Calculated properties

compound & symmetry & functional & hole mass (harmonic mean over directions) [m_e] \\
\hline
KLiO & F-43m, No. 216 & rSCAN & 5.872 \\